Crystal & Symmetry & Case & Method & Remark & m$_h$* (harmonic average over directions) [mₑ] \\
\hline
ordered W$_{0.5}$Mo$_{0.5}$Te$_2$ & P$\bar{6}$m2, hexagonal & +3.6% shear deformation between [1$\bar{1}$00] and [0001] & rev-vdW-DF2 & doubtful & 1.441 \\